[RPBE on r²SCAN+rVV10 geometries] a shorted capacitor of polar (Pca21) ZrO2 (111) between Ru(0001) electrodes, 6 cation planes thick, hcp Ru strained to fit the film, abrupt single-domain model, polarization counted from cubic fluorite, with 1/2 O added for each outermost cation at its top interface (remark: not checked against measurements; such voltages were far off in lab checks, mostly with the wrong sign): built-in voltage Vbi (top minus bottom electron barrier, D = 0) = 0.30 V